First-principles data

1. zirconium(IV) sulfide (ZrS2), 2D slab, -0.75% uniaxial strain along the shortest lattice vector: DFT-HSE06 computed minimum direct band gap 2.462 eV
2. PdAu2In3 (P3m1): DFT-r2SCAN (remark: doubtful) electronic density of states near the Fermi level (within about 0.2 eV) 0.290 states/eV per atom
3. CoAl2 (P-3m1), at 8 GPa: DFT (LDA) net spin moment 0.02 μB/atom
4. TaNbCN (P3m1), (10-10) biaxial strain, ε∥ = -3.6%, ε⊥ = 0: PET-MAD-S 1.6 (machine-learned potential) strain energy 59.01 meV per atom, average in-plane stress (tensile positive) -20.80 GPa
5. ordered W0.25Mo0.75Se2 (Pmm2), -0.75% equibiaxial strain in (010): GFN1-xTB (tight binding) (remark: doubtful: it relaxed to a cell whose proportions differ from the given one's by over 8%) average volume per atom 19.5 Å³ per atom
6. InGa2N3 (Cm), -1% equibiaxial strain in (001): DFT-PBEsol distance from In to its farthest first-shell neighbor 2.139 Å, εzz (z normal to the (001) plane) 0.858 %
7. ZrGe2Si3N8 (C2): rSCAN computed minimum direct band gap 2.391 eV
8. ordered Sc0.8In0.2N (C2/m), +1% equibiaxial strain in (001): DFT-r2SCAN average volume per atom 11.9 Å³ per atom